Calculated properties

the gas-phase abstraction Ga(C2H5)3 + F → Ga(CH3CH)(C2H5)2 + HF by ωB97X-D3(BJ) → activation entropy at 298 K and 1 bar (from separated reactants, doublet path) -122.9 J/(mol K), zero-point contribution to the activation enthalpy (from separated reactants, doublet path) -8.6 kJ/mol
Ge dangling bond (backed by two O and one Ge) with added OH near the interface of GeO2 on Ge(001) (model 2), 1.2 Å into the a-GeO2 from interface 1 by hybrid DFT (HSE06) (remark: one site in one model) → net spin moment (charge state 0) 0.00 μB
zircon-type ZrSiO4, lanthanum–lanthanum defect pair (La_Zr–La_Zr), charge +2, spin 2, about C2 symmetry, nucleus: Si with 4 O at 1.60 to 1.65 Å, 1.65 Å from the atom with the most spin, mean of 2 alike by r2SCAN on HSE06 geometries (remark: the defect's images may have set the spin's place; the isotropic part lacks core polarization) → isotropic ²⁹Si hyperfine coupling a 6.45 MHz, axial ²⁹Si hyperfine coupling b (A∥ = a + 2b) -0.21 MHz
Cl diffusion along the coincidence interface of Cu(111) with bcc Ta(110), matched at 14:10 surface cells, rotated by 10.2°, Ta strained by 3.1% and -2.7% by DFT (r2SCAN) (remark: this method missed its lab check; an idealized interface) → migration barrier of the pair of substitutional Cl and a vacancy on Cu sites (along [-101]) 2.20 eV, migration barrier of the pair of substitutional Cl and a vacancy on Cu sites (along [1-21]) 2.20 eV, migration barrier of the Cl interstitial or interstitialcy (along [-101]) 1.77 eV, migration barrier of the Cl interstitial or interstitialcy (along [1-21]) 1.77 eV
Ir(111) surface with a 1/4 ML (2×2) oxygen overlayer in fcc hollow sites, surface O atom (bonded to Ir, and to Ti of the adsorbate; 0.8 Å above the adsorbate-free surface's top heavy atom) beside reacted TiI4 (split into I3Ti (on Ir and O) and I (on Ir)), coverage = 0.98/nm2 by r2SCAN on r2SCAN+rVV10 geometries (remark: other products may be lower) → Bader charge of O (ground state) -0.92 e, Bader charge of O (with the core hole, counting its charge) -0.65 e
aqueous VO(OH)2-OVO(OH)2 + HF reaction (V–O cleavage, V2O5 cluster model), 3 additional explicit H₂O, etchant at 1 mol L⁻¹, path starting with binding of the new group at the metal center by r2SCAN-D4/SMD//B3LYP-D4 (remark: this method missed its lab check; the metal has fewer neighbors than in many solids, so may react far more easily than its film; the metal may hold too few waters; ωB97M-V's barriers on metals are below measured ones; forms with a further bridge, which can be much lower, were left out) → Gibbs energy barrier at 25 °C (largest rise from the reactants or any minimum reached first) 52.6 kJ/mol, log10 of the Eyring rate per bond in s⁻¹ (25 °C, 1 mol/L of etchant) 3.6
reaction SiH2I2* → SiH2I* + I* on Si-terminated tetragonal MoSi2(112) precovered with 9.7 CO per nm², supercell area of 1.24 nm² by harmonic transition-state theory on r2SCAN+rVV10//rev-vdW-DF2 (remark: the same calculation in rev-vdW-DF2 missed its lab check on clean surfaces' barriers; the surface itself rearranges; the layer rearranges into a lower form than its reference; an adsorbed state may be short-lived; the layer has a lower arrangement that the search missed; the barrier may be too high, as the path starts above the reactants' lowest state; counts from the reactant's rearranged layer; the top may be too high, as its layer is in a higher form than the reactant's; may include a further rebuilding of the surface) → log10 of the forward rate constant in s⁻¹ (200 °C) -12.0, log10 of the forward rate constant in s⁻¹ (300 °C) -7.8, log10 of the forward rate constant in s⁻¹ (400 °C) -4.8
amorphous gallium-zinc oxide (1:1 Ga:Zn), Zn atom (bonded to 4 O at 1.92 to 2.07 Å) (the lower in coupling of 2 such), quenched structure 6, no defects by DFT (r2SCAN) (remark: such values missed their lab check; a learned potential made the glass) → quadrupole coupling C_Q of ⁶⁷Zn -21.1 MHz, field-gradient asymmetry η 0.59
α-cristobalite SiO2(101) surface with 4.9 single silanol groups per nm², band of the umbrella of CH3 bonded to Si (3 modes per cell) at the reacting site before the step O-SiMe3* + AlMe2(OiPr) → O-AlMe(OiPr)* + SiMe4 (earlier: SiMe3(NMe2) binds at O-H and loses NMe2 as HNMe2), 1.6 nm² surface cell by r2SCAN+rVV10 (remark: not checked against measurements) → infrared intensity (per cell, field normal to the surface) 18 km/mol
a Ga dangling bond (backed by three N) with added S near the interface of Si3N4 on the polar faces of GaN, 0.6 Å into the GaN from interface 1, the Ga face, (0001), of GaN against Si3N4 by HISS (remark: one site in one model; the site was built around H, so may be tight; a lower structure may be missing; the passivant also bonds to other atoms; not checked against measurements) → binding energy (positive if bound) relative to a free S atom (charge 0 before and after) 2.72 eV, binding energy (positive if bound) relative to a free S atom (Fermi level at the VBM of GaN) 3.60 eV
HfSiO4 (No. 141), hafnium-site iron (Fe_Hf), charge +1, spin 7/2, about C1 symmetry, nucleus: Fe with 6 O at 1.98 to 2.18 Å, part of the defect and with the most spin by hybrid DFT (HSE06) (remark: transition-metal guests' couplings missed their lab check; the orbital term is left out, and may be large) → principal ⁵⁷Fe hyperfine value (smallest in size) -16.1 MHz, principal ⁵⁷Fe hyperfine value (middle in size) -16.3 MHz, principal ⁵⁷Fe hyperfine value (largest in size) -16.4 MHz, core-polarization part of the isotropic ⁵⁷Fe hyperfine coupling -21.8 MHz
the reaction CH3CH2OH* → CH3CH2O* + H* on Ru(0001) precovered with 1.3 dmpd per nm², 1.59 nm² cell, dmpd: 2,4-dimethylpentadienyl by RPBE//rev-vdW-DF2 (remark: the clean surface's cell may differ in width) → energy of the transition state less that on the clean surface, both relative to the gas 0.04 eV
SiH3SiH2SiH2* on Ni/Si-terminated NiSi(111) precovered with 2.6 PF3/nm², supercell area of 1.16 nm² by rev-vdW-DF2 → net Bader charge on the adsorbate 0.09 e, work function change on adsorption -0.15 eV, highest harmonic wavenumber of the adsorbate 2168 cm-1
aqueous Zn(OH)(H2O)2-SH + HCl reaction (Zn–S cleavage, ZnS cluster model), microsolvated by 3 additional H2O, c(preassociated etchant) = 1 mol/L, entering ligand first adds to the metal center by r2SCAN-D4/SMD//B3LYP-D4 (remark: this method missed its lab check; the change with temperature is unreliable; the metal has fewer neighbors than in many solids, so may react far more easily than its film; the metal may hold too few waters; ωB97M-V's barriers on metals are below measured ones) → log10 of the Eyring rate per bond in s⁻¹ (80 °C, 1 mol/L of preassociated etchant) 3.4
β-PbF2 (111) surface, reaction Pb(HCOO)* + F* → Pb vacancy + PbF(HCOO)(g) at a top Pb atom (originally bonded to 7 F), 1.35 nm² supercell by r2SCAN+rVV10 (remark: not checked against measurements; may include a rearrangement of the surface; the vacancy's form may be peculiar to r2SCAN+rVV10) → desorption energy of the etch product 2.63 eV
amorphous In-Ga-Zn oxide (In:Ga:Zn = 2:3:1), H atom (of a hydroxyl; nearest O at 0.984 and 1.94 Å; its O has In at 2.23 Å (which has 6 O), In at 2.26 Å (5 O), In at 2.40 Å (6 O)) at interstitial H (charge +1; as a hydroxyl; nearest metals Ga at 2.5 Å, In at 2.6 Å, In at 2.6 Å, In at 2.8 Å and Zn at 3.2 Å) by DFT (r2SCAN) (remark: such values missed their lab check, which had only other elements; a learned potential made the glass; includes a lasting rearrangement of the glass) → quadrupole coupling C_Q of ²H 0.241 MHz, field-gradient asymmetry η 0.06
Al(C2H5)3(ads) on (Al,Rh)-terminated RhAl(110) (Rh precoverage = 15.8 atoms/nm²), supercell area of 1.01 nm² by rev-vdW-DF2 (remark: this method missed its lab check on clean surfaces; an adsorbed state may be short-lived; it may split as it lands) → adsorption energy (negative if bound) -3.09 eV, change in adsorption energy from the clean surface (positive if weaker) -1.35 eV
amorphous Ga-Zn oxide (Ga:Zn = 2:1), O atom (bonded to 2 Ga and 1 Zn; 2.71 Å from the defect) at an O vacancy holding one H (charge -1; as H on metal; the missing O was bonded to 3 Ga; nearest metals Ga at 1.5 Å, Ga at 2.0 Å, Zn at 2.7 Å, Ga at 2.8 Å and Zn at 3.4 Å) by DFT (r2SCAN) (remark: not checked against measurements; a learned potential made the glass; metals trap two of the electrons; without the cell's charged background, about 0.2 eV higher per unit of positive charge; with the core hole its sign may differ) → initial-state O 1s binding-energy shift (relative to its element's mean in the defect-free film) -0.59 eV, initial-state O 1s binding-energy shift (relative to the same atom without the defect) -0.02 eV
the reaction SiH4* + I* → SiH3* + HI* on Si-terminated TaSi2(10-12) precovered with 6.5 I per nm², 1.53 nm² cell by RPBE//rev-vdW-DF2 (remark: the surface itself rearranges; an adsorbed state may be short-lived; the layer rearranges into a higher form than its reference, and a lower one may exist; the barrier may be far too high, as the path may not begin at the reactant's lowest pose; the search may have missed a lower arrangement of the layer) → reverse activation barrier from the separately adsorbed products 1.27 eV
gaseous Mg(iPr-amd)2, name: bis(N,N'-diisopropylacetamidinato)magnesium by binary-encounter-Bethe (BEB) theory on G0W0 levels//ωB97X-D3(BJ) (remark: not checked against measurements) → total electron-impact ionization cross section at 8 eV 0.267 Å², total electron-impact ionization cross section at 10 eV 1.21 Å², total electron-impact ionization cross section at 12 eV 3.07 Å², total electron-impact ionization cross section at 15 eV 9.04 Å², total electron-impact ionization cross section at 20 eV 22.2 Å², total electron-impact ionization cross section at 30 eV 40.8 Å²
the reaction MoOI* → MoI* + O* on Si-terminated Mo5Si3(110) by optB88-vdW//rev-vdW-DF2 (remark: this method puts whole depositions too far uphill) → reaction energy (each species adsorbed separately) -0.08 eV
the gas-phase ligand exchange PtH3F3 + SiH4 → PtH4F2 + SiH3F by ωB97X-D3(BJ) → Si-F distance (new bond in the second product) 1.61 Å, Si-F Mayer bond order (new bond in the second product) 1.06, Hirshfeld charge on the Si in the second product 0.43 e
Si2CN4 (No. 41), silicon-site platinum (Pt_Si), Δμ_Pt = 0 eV, Δμ_Si = -2.98 eV, relative to the elemental phases by r2SCAN with HSE06 band edges (remark: the host itself is unstable; the chemical potentials are unsure; not checked against measurements) → formation energy with Fermi level at valence band top (charge +1) 4.01 eV, formation energy with Fermi level at valence band top (charge 0) 4.95 eV, formation energy with Fermi level at valence band top (charge -1) 7.27 eV, formation energy with Fermi level at valence band top (charge -2) 10.83 eV, formation energy with Fermi level in mid gap 4.38 eV
layered hexagonal (held flat) GaN with Zn on 8.33% of the cation sites and Ti on 8.33% of the cation sites, clamped to the wurtzite phase's (0001) plane at 0% biaxial strain, one quasi-random Ga40Zn4Ti4N48 cell by DFT (PBEsol) (remark: the same calculation in HSE06 missed its lab check) → calculated band gap (counting any defect levels) 1.7 eV
reaction NiCp(NO)* → Ni(cyclo[CCHCHCHCH])(NO)* + H* on Ni-terminated δ-Ni2Si(100) (axes b < a < c) precovered with 13.4 Si per nm², supercell area of 1.05 nm² by rev-vdW-DF2 (remark: this method missed its lab check on clean surfaces' barriers; the surface itself rearranges) → energy of the transition state relative to the gas-phase reactant -1.00 eV
aqueous SiF3-OSi(OH)3 + H3PO4 reaction (Si–O cleavage, SiO2 cluster model), 1 additional explicit water molecule(s), etchant 1 mol/L, associative pathway by PBE0-D3(BJ)/SMD//B3LYP-D4 (remark: this method missed its lab check; the change with temperature is unreliable) → log10 of the Eyring rate per bond in s⁻¹ (80 °C, 1 mol/L of etchant) 4.4, log10 of the Eyring rate per bond in s⁻¹ (160 °C, 1 mol/L of etchant) 4.1
clean AlN(10-10) surface, C atom (in C4F3; bonded to F and 2 C) of reacted hexafluorobutadiene (split into 3 × F (on Al) and C4F3 (on Al and N)), coverage = 1.08/nm2 by HSE06 ΔSCF on r2SCAN+rVV10 geometries (remark: its lab check passed, but had no case like this; other products may be lower) → core-level C 1s binding energy (from the vacuum level of the adsorbate-free surface, calibrated to one measured line) 291.23 eV
pristine RuAl(110), ordered monolayer of the thiol C7H8S (R-SH → RS* + ½ H2, R = benzyl), 2-molecule cell, 3.99 molecules/nm² by rev-vdW-DF2 (remark: r2SCAN+rVV10's magnetism here may be an artefact) → mean number of bonds to the surface 2 per molecule, mean bond length from the molecule's S to the surface's Ru 2.33 Å
RuSi (Pm-3m), In migration by the vacancy mechanism, on Ru's site, paired with a vacancy of Ru by DFT (r2SCAN) (remark: not checked against measurements; may not be converged with the cell's size) → solute-vacancy binding energy (positive if they attract) 0.49 eV
CoSi (P213), free-standing 0.62 nm thick (110) film, 12 atomic layers, both faces Si-terminated and cut 0.58 Å above the next Co/Si layer, with 3.7 H atoms/nm² adsorbed in an ordered layer on the top face, 300 K, current along [1-10] by PBEsol on rescaled r2SCAN geometries (remark: not checked against measurements; functionals differ widely on its moments) → ballistic conductance per width (Fermi level shifted by -0.2 eV) 1.34 G₀/nm, ballistic conductance per width (Fermi level shifted by -0.1 eV) 2.43 G₀/nm, ballistic conductance per width (Fermi level shifted by +0.1 eV) 3.31 G₀/nm, ballistic conductance per width (Fermi level shifted by +0.2 eV) 2.89 G₀/nm
gas-phase dissociative electron attachment e⁻ + Hf(OMe)4(thf) → Hf(OMe)4⁻ + THF, thf: tetrahydrofuran by PBE0-D3(BJ)//ωB97X-D3(BJ) (remark: not checked against measurements) → thermochemical threshold energy at 0 K 1.18 eV
ferroelectric orthorhombic HfO2, hydrogen–tantalum defect pair (H_i–Ta_Hf), charge -1, spin 1/2, about C1 symmetry, nucleus: O with 3 Hf at 2.08 to 2.45 Å, 1 H at 2.09 Å and 1 Ta at 2.20 Å, 2.2 Å from the atom with the most spin by r2SCAN on HSE06 geometries (remark: the electron may be partly the host's own; in a test radical the isotropic part was over 25% off the all-electron value) → isotropic ¹⁷O hyperfine coupling a -3.94 MHz, axial ¹⁷O hyperfine coupling b (A∥ = a + 2b) -4.31 MHz